{"compound": "PbF₄ (lead tetrafluoride)", "space_group": "I4/mmm, tetragonal", "method": "optB86b-vdW", "magnetization M [μ_B/atom]": 0.00}
{"compound": "ZnSc₂O₄", "space_group": "Fd3̄m, cubic", "method": "r²SCAN", "magnetization M [μ_B/atom]": 0.00}
{"compound": "Ac2O2Te", "space_group": "I4/mmm", "method": "r2SCAN+rVV10", "magnetization M [μ_B/atom]": 0.00}
{"compound": "HfRh₃B₄", "space_group": "P6₃/m, hexagonal", "method": "r²SCAN", "magnetization M [μ_B/atom]": 0.00}
{"compound": "Zr₂AlGeBi₂", "space_group": "P4̄m2, tetragonal", "method": "r²SCAN", "magnetization M [μ_B/atom]": 0.00}
{"compound": "PdAgGe", "space_group": "P6̄2m, hexagonal", "method": "GGA-PBEsol", "magnetization M [μ_B/atom]": 0.00}
{"compound": "Ba₂Rh", "space_group": "Fm3̄m, cubic", "method": "r2SCAN+rVV10", "magnetization M [μ_B/atom]": 0.00}
{"compound": "KVTeO₆", "space_group": "Ima2, orthorhombic", "method": "r2SCAN+U", "magnetization M [μ_B/atom]": 0.00}
{"compound": "Y(TeO₃)F", "space_group": "P2₁/m, monoclinic", "method": "r2SCAN+rVV10", "magnetization M [μ_B/atom]": 0.00}
{"compound": "Ag₂U₂O₇", "space_group": "Imma, orthorhombic", "method": "r²SCAN", "magnetization M [μ_B/atom]": 0.00}
{"compound": "BaLaNi₂N₂", "space_group": "Pmn2₁, orthorhombic", "method": "r²SCAN", "magnetization M [μ_B/atom]": 0.00}
{"compound": "LiTi2S4", "space_group": "P-3m1", "method": "vdW-DF-cx", "magnetization M [μ_B/atom]": 0.00}